DFT results

GGA-PBEsol gives β-tin Si (under biaxial strain of -1% in the (001) plane) a frequency of the lowest Γ-point optical mode (negative values denote imaginary frequencies) of 133.5 cm⁻¹. r²SCAN gives Pt2BeAg [Fm-3m] an average Fermi velocity of 10.76 10⁵ m/s. PBE+D3(BJ) predicts that CuAlCl2Br2 [Cm] has a unit-cell edge length a of 12.04 angstrom, a cell length b of 3.578 angstrom, a unit cell dimension c of 6.550 angstrom, a ρ of 3.828 g/cc, a mean NN distance of 2.402 angstrom and a cell angle beta (conventional cell) of 98.96 deg. DFT-LDA gives gamma-Si3N4 [Fd-3m] (at 15 gigapascals) (remark: doubtful: it includes the strain energy of another functional's geometry) an enthalpy relative to the P63/m phase of -114.2 meV/atom.